Calculated properties

a-HfOF2, reaction Hf* + F* + HI(g) → HfI* + HF(g) at a top Hf atom (originally bonded to 6 F), 1.39 nm² slab cell by RPBE//r2SCAN+rVV10 (remark: not checked against measurements; one site of one small amorphous model) => energy of reaction for ligand uptake 0.49 eV
(-111) facet of HfF4, reaction Hf(OCH3)* + F* + Si(CH3)3(OCH3)(g) → Hf(OCH3)2* + SiF(CH3)3(g) at a top Hf atom (originally bonded to 6 F), 1.78 nm² slab cell by r2SCAN+rVV10 (remark: not checked against measurements; a state may be metastable) => energy of reaction for ligand uptake -0.32 eV
bare hexagonal La2O3(0001), reaction La(tfac)* + Htfac(g) → La(tfac)2* + H* (on O) (tfac = trifluoroacetylacetonate) at a top La atom (originally bonded to 6 O), 1.20 nm² cell by r2SCAN+rVV10 (remark: not checked against measurements; crowded by its periodic images) => energy of reaction for ligand uptake -2.60 eV
pristine rutile TiO2(110), reaction Ti(acnac)2* + Hacnac(g) → Ti(acnac)3* + H* (on O) (acnac = 4-iminopent-2-en-2-olate) at a top Ti atom (originally bonded to 5 O), 1.15 nm² slab cell by rev-vdW-DF2//r2SCAN+rVV10 (remark: not checked against measurements; a state may be metastable; crowded by its periodic images; sensitive to the slab's thickness) => energy of reaction for ligand uptake -0.42 eV
(10-10) facet of LaCl3, reaction La(NH2)2* + Cl* + NH3(g) → La(NH2)3* + HCl(g) at a top La atom (originally bonded to 8 Cl), 1.96 nm² slab cell by ωB97M-V//r2SCAN+rVV10 (remark: not checked against measurements; a state may be metastable) => energy of reaction for ligand uptake 1.82 eV
alpha-AlF3 (01-12), 6-fold coordinated site, reaction Al* + F* + HNMe2(g) → Al(NMe2)* + HF(g) at a top Al atom (originally bonded to 6 F), 1.92 nm² slab cell by rev-vdW-DF2//r2SCAN+rVV10 (remark: not checked against measurements) => energy of reaction for ligand uptake 1.10 eV
ScF3(100) at its fivefold site, reaction Sc* + F* + NH3(g) → Sc(NH2)* + HF(g) at a top Sc atom (originally bonded to 5 F), 1.62 nm² slab cell by r2SCAN+rVV10 (remark: not checked against measurements; includes a rearrangement of the surface) => energy of reaction for ligand uptake 1.02 eV
β-ZrF4(100) with one extra ZrF4 unit, reaction Zr(OH)2* + F* + H2O(g) → Zr(OH)3* + HF(g) at the added Zr atom (originally bonded to 6 F), 1.54 nm² slab cell by rev-vdW-DF2//r2SCAN+rVV10 (remark: not checked against measurements) => energy of reaction for ligand uptake 0.29 eV